Task: estimate the DFT-PBE result for a nanosheet of Zn$_2$PI (remark: doubtful).
Answer: E$_{vac}$ − E$_{CBM}$ 2.65 eV

Q: What does DFT (r2SCAN) give for a neutral C antisite on the N site ($\mathrm{C_{N}}$) (site 3 of 3) in Hf$_8$C$_3$N$_5$ in P$\bar{1}$, #2 (32-atom cell, from the pure elements)?
A: The formation energy E$_f$ is 2.02 eV.

Task: estimate the DFT (LDA) result for the gamma titanium monoaluminide(1 1 0) surface (17.9 Å film) (remark: doubtful: it includes the strain energy of another functional's geometry).
Answer: surface energy per unit area 1.91 J m⁻²

Q: What does DFT-PBEsol give for the ThAg$_2$(11$\bar{2}$0) surface in P6/mmm, #191 (9.6 Å film)?
A: The surface energy per unit area is 1.49 J m⁻².

Q: What does DFT (LDA) give for ScZrGa$_2$Ge$_2$ in Amm2, #38?
A: The density of electronic states g(E) within roughly 0.2 eV on either side of the Fermi level is 0.397 states/eV per atom.

Q: What does revPBE give for the (0 0 1) surface plane of Si (elemental silicon) in C2/m, #12 (7.9 Å film, hydrogen-capped)?
A: The E$_{vac}$ − E$_{CBM}$ is 3.86 eV.

Q: What does PBE0@PBE give for a slab cut parallel to the (110) plane of AlAs (aluminium arsenide) (about 10 Å thick, with Sb for the outermost As)?
A: The VBM depth below vacuum is 5.46 eV.

Task: estimate the DFT (r2SCAN) result for Ta$_5$NbN$_3$ in Cm, #8.
Answer: density of electronic states g(E) within roughly 0.4 eV on either side of the Fermi level 0.354 states/eV per atom